Calculations on the (102) surface of MgZn3O4 (I-42m) with r2SCAN meta-GGA yield an ionization potential of 5.9 eV.

With r2SCAN meta-GGA, we obtain for the (100) facet of O2Zr (P4/nmm, No. 129) an ionization potential of 7.3 eV.